DFT results

The reaction RuO4 → RuO3* + O* at a full inhibitor layer of thiophene (bound by thiophene → C4H4S*; 2.5 per nm²), less one molecule per cell, on bare Ru(0001) slab (surface cell area 1.57 nm²) was studied in r2SCAN+rVV10 (remark: not checked against measurements; other bonds change too), where its reaction energy with the products still adsorbed, referenced to the separated reactants equals -4.72 eV.
Within HSE06-D3(BJ)//r2SCAN+rVV10, the etch step (*O)3Si(OCH3) + HCl(g) → (*O)2SiCl(OCH3) + *OH (HCl breaking the Si-O back bond) on hydroxylated α-cristobalite SiO2(101) (4.9 OH/nm², single silanols) (cell area 1.63 nm²) (remark: not checked against measurements) is found to have an E_ads = E(surface + reactant) − E(surface) − E(reactant) of -0.48 eV, a reaction energy ΔEr (product relative to isolated reactants) of 0.83 eV and a reaction energy ΔE at the best site identified (product minus isolated reactants) of 0.06 eV.
Within RPBE + harmonic transition-state theory on rescaled r2SCAN geometries and vibrations, C interstitial migration in PtAl2 (Fm-3m, #225) (p(CH4) = p(H2) = 1 bar, assuming a dilute solution and no compound formation) (remark: not checked against measurements; a lower, broken-up form of the interstitial isn't counted) is found to have a base-10 logarithm of the permeability in atoms per meter per second at 100 °C of -33.8, a base-10 logarithm of the permeability in atoms per meter per second at 400 °C of -6.3 and a base-10 logarithm of the permeability in atoms per meter per second at 800 °C of 6.7.
Within rev-vdW-DF2//r2SCAN+rVV10, the reaction Ru(EtCp)2 → Ru(EtCp)* + EtCp* (Ru(EtCp)2 = bis(ethylcyclopentadienyl)ruthenium) at a full inhibitor layer of butanal (bound by butanal → C4H7O* + ½ H2; 6.1 per nm²) on bare Co(0001) (1.47 nm² cell) (remark: not checked against measurements; a structure isn't fully relaxed; a surface atom is drawn up, over an unknown barrier; the top may be a constrained point on the way into the layer) is found to have an energy of the transition state with respect to the separated reactants of 4.51 eV and a change in transition-state energy due to the inhibitor (inhibited − uninhibited, most favorable site on each) of 4.90 eV.
a freestanding (101)-oriented tetragonal Hf0.5Zr0.5O2 (P42/nmc) thin film with a thickness of 3 cation layers (pristine surface, alternating planes of hafnium and zirconium, indexed using lattice parameters 3.6, 3.6 and 5.2 Å) was studied in one-shot HSE06 on r2SCAN+rVV10 orbitals and geometries (remark: not checked against measurements), where its E_rel of the parent crystal (reference: bulk monoclinic P21/c) equals 125.9 meV per cation.
Within transition-state theory on r2SCAN+rVV10, the reaction O-H* + HfCl4 → O-HfCl3* + HCl at a full inhibitor layer of (dimethylamino)trimethylsilane (bound by SiMe3(NMe2) + H* → SiC3H9* + C2H7N; 3.4 per nm²) on amorphous InGaZnO4 with 6.9×10¹⁴ OH/cm² (supercell area 1.16 nm², p_gas = 10 Pa) (remark: not checked against measurements; a product has no bond to the surface, and might desorb; a surface atom is drawn up, over an unknown barrier; from a constrained structure, not a true saddle; one patch of a glass that a learned potential made; the slab has a lower form; the true top may be higher; with estimated vibrations) is found to have a log10(r_net / s⁻¹) per site at 150 °C, competing reactions neglected of -16.3, a log10(r_net / s⁻¹) per site at 250 °C, competing reactions neglected of -13.5 and a log10(r_net / s⁻¹) per site at 350 °C, competing reactions neglected of -11.7.
gaseous W((CH3)3CN)2(N(CH3)2)2 (10 Pa in 100 Pa of N2) was studied in unimolecular rate theory on PBE0-D3(BJ) (remark: the same calculation in ωB97M-V missed its lab check on main-group rates), where its log10 of an upper bound on the total one-step unimolecular decomposition rate in s⁻¹ at 100 °C equals -17.6, its log10 of an upper bound on the total one-step unimolecular decomposition rate in s⁻¹ at 200 °C equals -10.3, its log10 of an upper bound on the total one-step unimolecular decomposition rate in s⁻¹ at 300 °C equals -5.1, its log10 of an upper bound on the total one-step unimolecular decomposition rate in s⁻¹ at 400 °C equals -1.4 and its lower bound on the temperature at which the total one-step unimolecular decomposition rate reaches 0.01 s⁻¹ equals 380 °C.
Substitutional Co on the Si site in 4H-SiC (most favourable atomic arrangement for each defect charge) was studied in r2SCAN (remark: not checked against measurements), where its minimum eigenvalue of the elastic dipole tensor P(q = -2), electron chemical potential at the VBM (positive for a defect that expands the host) equals 3.5 eV, its intermediate principal double-force moment of the defect (elastic dipole, positive = expansive), charge -2, Fermi level at the top of the valence band equals 3.5 eV and its highest principal component of the elastic dipole tensor, P_max (charge state -2, Fermi level at the valence band maximum, positive for expansion of the host) equals 12.2 eV.
Within DD-r2SCAN, As on O's site in monoclinic HfO2 (P21/c) (on the O site with 4 Hf neighbours at a mean 2.20 Å, net spin 0 μB at charge +3 and 1 μB at charge +2, in a metastable form at charge +2) (remark: it has rearranged away from the named sites; one charge is never the lowest (negative U); the host also self-traps holes; such values missed their lab check) is found to have an emission bandwidth at 0 K for hole capture by a center of charge +2 of 0.57 eV.
Within PBEsol on HSE06 geometries, substitutional C on the Al site in α-Al2O3 (charge 0, spin 1/2, about C3 symmetry, nucleus: Al with 6 O at 1.86 to 1.96 Å, 5.72 Å from the atom with the most spin, mean of 3 alike) (remark: the isotropic part lacks core polarization) is found to have a ²⁷Al Fermi contact coupling A_iso of 3.43 MHz and a ²⁷Al anisotropic hyperfine constant b (A∥ = a + 2b) of 0.25 MHz.
An In atom (bonded to 5 O at 2.09 to 2.32 Å) in glassy In2O3 (undefected host, quenched structure no. 2) was studied in HSE06 on r2SCAN geometries (remark: such values missed their lab check, which had only other elements; a learned potential made the glass), where its ¹¹⁵In quadrupolar coupling constant C_Q equals 253 MHz.
the gas-phase dissociative ionization e⁻ + TaCl(NMe2) → TaCl + NMe2⁺ + 2 e⁻ was studied in PBE0-D3(BJ)//ωB97X-D3(BJ) (remark: not checked against measurements; a ground state's spin is unsure; the ion is taken intact, though it has a lower isomer), where its 0 K thermochemical threshold energy equals 12.99 eV.